Calculated properties

Within DFT (LDA), trigonal AlGa2B3N6 in P31m, #157 (remark: doubtful: it includes the strain energy of another functional's geometry) is found to have a formation energy referenced to the P3m1 phases of AlBN2 and GaBN2 of -1.868 meV/atom.